Formula & Space group & System & Method & Remark & Result \\
\hline
YScIn$_2$N$_4$ & #166 & - & LAK & doubtful: it includes the strain energy of another functional's geometry & formation energy -0.9 eV/atom \\
K₂Li₄LaAcAs₄ & No. 12 & +1% (001) biaxial strain, out-of-plane dimension fixed & DFT-PBEsol & - & lowest optical phonon at the zone centre (negative if imaginary) 65.65 cm⁻¹ \\
CdHg$_4$S$_5$ & #44 & - & DFT-PBEsol & - & lowest optical phonon at the zone centre (negative if imaginary) 23.41 cm⁻¹ \\
Cs3Rb3H3Br2Cl & Cm & - & PET-MAD-S 1.6 (machine-learned potential) & - & bulk modulus 11 GPa \\
Sc$_3$GaN & #194 & - & DFT-HSE06 & - & density of states within about 0.2 eV of the Fermi level 0.696 states/eV per atom \\
HfZr$_3$O$_8$ & #25 & - & DFT-r2SCAN & - & lowest optical phonon at the zone centre (negative if imaginary) 20.04 cm⁻¹; mean electronic relative permittivity 2.991; long-wavelength refractive index (mean over directions) 1.729 \\
GeGaAsTe & #156 & - & PET-OMAD-S+D3(BJ) (machine-learned potential) & doubtful: it relaxed to a cell whose proportions differ from the given one's by over 8% & lowest optical phonon at the zone centre (negative if imaginary) 47.10 cm⁻¹ \\
Pb$_2$ZnSnTe$_4$ & #99 & - & DFT-PBEsol & - & theoretical band gap 0.0 eV \\
InGa$_3$SbAs$_3$ & #38 & at 1 GPa & DFT-r2SCAN & - & lowest optical phonon at the zone centre (negative if imaginary) 47.38 cm⁻¹ \\
BaCaCuAl & #160 & - & DFT-PBEsol & - & density of states within about 0.2 eV of the Fermi level 0.847 states/eV per atom; mean Fermi velocity 3.101 10⁵ m/s; shear modulus (Hill average) 7.63 GPa; Young's modulus (Hill average) 20.22 GPa; elastic constant C11 38.87 GPa; elastic constant C12 15.11 GPa \\
In2Al3As3Sb2 & Imm2 & - & MS2 & doubtful: it includes the strain energy of another functional's geometry & formation energy -0.3 eV/atom \\
MgPb3Sn2S6 & P3m1 & on the lattice of MgPb3Sn2Se6 & r2SCANh & - & theoretical band gap 1.5 eV \\